DFT results

We ran r2SCAN+rVV10//rev-vdW-DF2 on SiHCl3 adsorbed on Co/Si-terminated CoSi(100) precovered with 3.4 CO per nm² (1.17 nm² cell) (remark: the same calculation in rev-vdW-DF2 missed its lab check on clean surfaces; an adsorbed state may be short-lived; the slab's lower magnetic state isn't used) and found that its adsorption energy E_ads (negative = bound) is -1.67 eV.

We ran optB88-vdW//rev-vdW-DF2 on the reaction Ir(C2H4)2(Cp)* → Ir(cyclo[CCHCHCHCH])(C2H4)2* + H* on Ir(111) precovered with 1.9 (Cp) per nm² (1.61 nm² cell) (remark: the same calculation in rev-vdW-DF2 missed its lab check on clean surfaces' barriers; the layer has a lower arrangement that the search missed; the barrier may be too high, as the path starts above the reactants' lowest state) and found that its forward barrier Ea,fwd, referenced to the adsorbed reactant is 0.54 eV.

We ran rev-vdW-DF2 on an ordered monolayer of the carboxylic acid C13H23F3O2 (R-COOH → RCOO* + ½ H2, R = 12,12,12-trifluorododecyl) on bare Au(111) surface (coverage 3.43 molecules nm⁻², 1 per surface cell) (remark: this kind of calculation missed its lab check; such changes were mostly too negative; without the herringbone reconstruction) and found that its Φ_coated − Φ_uncoated is 0.03 eV.

When the reaction RhH(CO)4* → Rh(CO)4* + H* on Rh(111) precovered with 6.0 CO per nm² (1.01 nm² cell) is calculated with harmonic transition-state theory on RPBE//rev-vdW-DF2 (remark: the layer rearranges into a higher form than its reference, and a lower one may exist; any barrier to entering the layer is left out), the log10 of the probability of reaction per impinging gas molecule at 300 °C, provided the layer does not block it is -0.4.

When He trapped at a vacancy of Ti in TiAl [P4/mmm] (He next to 4 Ti and 8 Al) is calculated with r2SCAN meta-GGA (remark: run without spin, though r2SCAN would give the crystal moments), the nearest He–Ti separation is 2.79 Å, the nearest He–Al separation is 2.87 Å and the distance from He to the nearest ideal Ti lattice site (vacant) is 0.00 Å.

When an O atom (of a hydroxyl; neighbours Ga at 1.87 Å (which has 4 O), Zn at 2.00 Å (4 O); H at 0.966 Å; 0.97 Å from the defect) at interstitial H (charge +1; as a hydroxyl; nearest metals Ga at 2.4 Å, Zn at 2.6 Å, Ga at 3.2 Å, Zn at 3.4 Å and Zn at 3.6 Å) in amorphous Ga-Zn-O with Ga:Zn = 1:1 (1 eV broadening applied, energy calibrant: measured ZnO peak) is calculated with r2SCAN with a full core hole (remark: not checked against measurements; a learned potential made the glass; includes a lasting rearrangement of the glass), the O K-edge XAS cross section at the maximum of the sole peak is 1.60 Mb.

We ran r2SCAN+rVV10//rev-vdW-DF2 on CH3I* → CH3* + I* on the Al-terminated Ni2Al3(10-11) surface (remark: not checked against measurements) and found that its reaction energy at infinite separation of the adsorbed species is -2.63 eV.

We ran r2SCAN with HSE06 band edges on Cu in an interstitial position in ordered ZnSe0.25S0.75 [P-43m, #215] (ordered alloy, under the most favorable growth conditions for the defect, Δμ_Cu = 0 eV relative to the elemental phase) (remark: a lower state may be missing; the defect may not keep this charge in a larger cell; not checked against measurements) and found that its defect formation energy at the valence band maximum (q = +2) is 0.65 eV.

We ran DD-r2SCAN on H in an interstitial position paired with Y incorporated on the Hf sublattice in monoclinic HfO2 [P2_1/c, #14] (minimum-energy configuration at every charge state) (remark: not checked against measurements) and found that its lowest principal value of the force dipole tensor at defect charge q = 0 (positive when it dilates the crystal) is 5.6 eV, its median of the three elastic dipole tensor eigenvalues for the defect with charge 0 (positive when the crystal tends to expand) is 9.8 eV and its highest principal component of the elastic dipole tensor, P_max (charge state 0, positive for expansion of the host) is 15.5 eV.

When Ir self-diffusion along the coincidence interface of Ir(111) with Ti-terminated TiN(111) (matched at 16:13 surface cells, rotated by 13.9°, TiN strained by 0.8% and 0.8%) is calculated with RPBE (remark: the same calculation in r2SCAN missed its lab check; an idealized interface), the Ir self-interstitial migration energy along [-101] is 2.42 eV and the Ir self-interstitial migration energy along [1-21] is 2.42 eV.

We ran ωB97M-V//ωB97X-D3(BJ) on the gas-phase dissociative electron attachment e⁻ + Co(vtms)(CO)(NO) → Co(vtms)(NO)⁻ + CO (vtms: vinyltrimethylsilane) (remark: not checked against measurements; spin-contaminated) and found that its thermodynamic threshold energy at 0 K is 0.29 eV.

We ran BEEF-vdW on rev-vdW-DF2 geometries on an ordered monolayer of the phosphonic acid C10H6F17O3P (R-PO(OH)2 → RPO3H* + H*, R = 1H,1H,2H,2H-perfluorodecyl, H* on a surface anion) on bare (010) facet of the β polymorph of Ga2O3 (coverage 2.91 molecules nm⁻², 2 per surface cell) (remark: not checked against measurements; the uncoated surface has a lower, rebuilt form; protons moved, so the layer isn't quite the equation's product; includes a rearrangement of the surface) and found that its grafting energy per molecule from the vapour onto the ungrafted surface (favourable when negative) is -3.98 eV.